Calculated properties

Within DD-PBE0 on HSE06 geometries, the Si(Hf)–Ti(Hf) center in monoclinic HfO2 (charge +1, spin 1/2, about C1 symmetry, nucleus: Hf with 7 O at 2.05 to 2.23 Å, 3.71 Å from the atom with the most spin) (remark: a lower, rearranged state exists) is found to have a local spin population from Voronoi analysis of -0.004 electrons.